Simulation summary

[HSEsol] Mo6WTa5 in Immm: volume = 16 Å³/atom
[PBEsol] Co2Cr in Cmcm, (001)-plane biaxial strain: +1%: volume = 10 Å³/atom
[PBEsol] MgLa2GeO6 in R-3: volume = 12 Å³/atom
[r²SCAN+rVV10] C2H6Hg in P21/c, under an applied pressure of 2 GPa: volume = 9 Å³/atom